First-principles data

With r²SCAN+rVV10, we obtain for a-Si-Ca-Mg-B-O-N (cation ratio Si:Ca:Mg:B = 61:15:13:11, N/(N+O) = 0.45) (remark: a learned potential made the glass) a harmonic heat capacity (500 K) of 0.976 J/(g K) and a harmonic heat capacity (600 K) of 1.04 J/(g K). With DFT (r2SCAN), we obtain for amorphous La50Ni44P6 (remark: a learned potential made the glass) a harmonic heat capacity (100 K) of 0.209 J/(g K), a harmonic heat capacity (150 K) of 0.232 J/(g K), a harmonic heat capacity (200 K) of 0.242 J/(g K), a harmonic heat capacity (250 K) of 0.247 J/(g K), a harmonic heat capacity (300 K) of 0.250 J/(g K) and a harmonic heat capacity (400 K) of 0.253 J/(g K). Calculations on a-Sn-Ga-In-O (cation ratio Sn:Ga:In = 43:36:21) with r²SCAN+rVV10 (remark: a learned potential made the glass) yield a harmonic heat capacity (100 K) of 0.169 J/(g K), a harmonic heat capacity (150 K) of 0.251 J/(g K), a harmonic heat capacity (200 K) of 0.316 J/(g K), a harmonic heat capacity (250 K) of 0.365 J/(g K), a harmonic heat capacity (300 K) of 0.401 J/(g K) and a harmonic heat capacity (400 K) of 0.447 J/(g K). Calculations on a-Sb–Te–Se (22 at.% Sb, 40 at.% Te and 38 at.% Se) with r²SCAN+rVV10 (remark: a learned potential made the glass) yield a harmonic heat capacity (500 K) of 0.229 J/(g K) and a harmonic heat capacity (600 K) of 0.230 J/(g K).